First-principles data

amorphous Al₂O₃ on an amorphous InGaZnO₄ substrate, In atom (bonded to 4 O at 2.03 to 2.17 Å; 3.7 Å from the defect's centre; 0.5 Å into the amorphous InGaZnO4 from the interface) at an O vacancy with added N (charge +5; 3.5 Å into the amorphous InGaZnO4 from the interface) in a stack | HSE06 (remark: one small model of the interface; includes a wider rearrangement of the stack; an unsure alignment; atoms move off their sites; the defect has rebonded away from its first site) | intrinsic-atomic-orbital (IAO) charge of In (ground state): 1.28 e